Computed values

Ti2Ru3Bi2 (R3m) was studied in HSE, where its calculated bandgap equals 0.94 eV. Within HSE, Pt3Cd (Cmmm) (on the lattice of Pt3In) is found to have a calculated bandgap of 0.00 eV.